Compound & System & Theory & Remark & Result \\
\hline
a Si dangling bond (backed by three Si) near the interface of SiO2 on Si(001) & 0.8 Å into the Si from interface 2 & HISS & one site in one model; the same calculation in HSE06 failed its lab check & E(0/-1) − EV, with EV of Si 1.15 eV \\
an N dangling bond (backed by two Si) with added H near the interface of Si3N4 on Si(001) & 0.7 Å into the Si from interface 1 & DFT-HSE06 & one site in one model; a lower structure may be missing; includes a wider rearrangement of the stack; this method missed its lab check & E(+2/0) − EV, with EV of Si 0.06 eV \\
O vacancy near the interface of HfO2/SiO2 on Si(001) & 0.9 Å into amorphous SiO2 from interface 4, the lower (001) face of Si against SiO2, site bonded to 2 Si & DFT-HSE06 & one site in one model; one charge is only metastable; this method missed its lab check & E(+1/0) − EV, with EV of Si -0.88 eV; trap level depth Ec − Et for the +1/0 transition, relative to Ec of silicon 2.01 eV; trap energy ET − EV for the +1/0 transition, with respect to the a-HfO2 valence band 2.34 eV; trap depth below the conduction band of amorphous HfO2, +1/0 transition 3.22 eV; trap energy ET − EV for the +1/0 transition, with respect to the a-SiO2 valence band 2.91 eV; trap depth below the conduction band of amorphous SiO2, +1/0 transition 4.57 eV \\
regular Si–Si bond near the Si(001)/Si4O5N2 interface & Si side of interface 1, 1.0 Å in, 1×O + 3×Si bonding & DFT-r2SCAN & one site in one model; one charge is only metastable; the same calculation in HSE06 missed its lab check & E(+2/0) − EV, with EV of Si -0.81 eV \\